[r²SCAN] AgHgInTe₃ (space group Cc): density ρ = 6.449 g cm⁻³, nearest-neighbor distance averaged over all atoms = 2.788 Å, cell length a = 7.953 Å, lattice parameter b = 13.86 Å, lattice parameter c = 7.972 Å, lattice parameter β (conventional cell) = 109.1 deg
[r2SCAN+D3(BJ)] PtS₄Se₂Zr₂ (space group Cm): density ρ = 5.541 g cm⁻³, nearest-neighbor distance averaged over all atoms = 2.511 Å, cell length a = 18.27 Å, lattice parameter b = 3.684 Å, lattice parameter c = 5.913 Å, lattice parameter β (conventional cell) = 91.52 deg
[GGA-PBEsol] Fe₄Pd₃Pt (space group I4/mmm), ferromagnetic (100) planes stacked antiferromagnetically: density ρ = 11.59 g cm⁻³, nearest-neighbor distance averaged over all atoms = 2.614 Å
[r²SCAN] CoGa₈Ni₃Sc₄ (space group Cm): density ρ = 6.601 g cm⁻³, nearest-neighbor distance averaged over all atoms = 2.486 Å, cell length a = 8.002 Å, lattice parameter b = 12.88 Å, lattice parameter c = 5.149 Å, lattice parameter β (conventional cell) = 112.8 deg
[r²SCAN] Mo₃Nb₅ (space group P4/mmm): density ρ = 9.182 g cm⁻³, nearest-neighbor distance averaged over all atoms = 2.773 Å, cell length a = 3.232 Å, lattice parameter c = 13.03 Å, mean Nb-site bond distance (CN = 10) = 2.897 Å
[GGA-PBEsol] CaLuMg₆ (space group P6̄m2): density ρ = 3.016 g cm⁻³, nearest-neighbor distance averaged over all atoms = 3.207 Å, cell length a = 6.651 Å, lattice parameter c = 5.187 Å, mean Lu-site bond distance (CN = 12) = 3.280 Å
[GGA-PBEsol] Mg₃STe₂ (space group P3m1): density ρ = 3.389 g cm⁻³, nearest-neighbor distance averaged over all atoms = 2.607 Å, cell length a = 4.374 Å, lattice parameter c = 21.30 Å, mean Mg-site bond distance (CN = 4) = 2.681 Å
[GGA-PBEsol] Al₆CaMn (space group P4/mmm): density ρ = 2.836 g cm⁻³, nearest-neighbor distance averaged over all atoms = 2.606 Å, cell length a = 4.101 Å, lattice parameter c = 8.944 Å, mean Ca-site bond distance (CN = 16) = 3.405 Å
[GGA-PBEsol] Cu₂Mn (space group Immm): density ρ = 8.402 g cm⁻³, nearest-neighbor distance averaged over all atoms = 2.525 Å, cell length a = 2.740 Å, lattice parameter b = 3.377 Å, lattice parameter c = 7.777 Å, mean Mn-site bond distance (CN = 12) = 2.578 Å
[GGA-PBEsol] FeSnY₃ (space group Pm3̄m): density ρ = 5.769 g cm⁻³, nearest-neighbor distance averaged over all atoms = 2.722 Å, cell length a = 5.027 Å, mean Y-site bond distance (CN = 2) = 2.513 Å
[GGA-PBEsol] Fe₂Pt₇ (space group P3̄1m): density ρ = 18.90 g cm⁻³, nearest-neighbor distance averaged over all atoms = 2.665 Å, cell length a = 4.740 Å, lattice parameter c = 6.668 Å, mean Pt-site bond distance (CN = 12) = 2.742 Å
[r²SCAN] MnO₈Sc₂Te (space group Cmmm), ferromagnetic (001) planes stacked antiferromagnetically: density ρ = 4.918 g cm⁻³, nearest-neighbor distance averaged over all atoms = 1.926 Å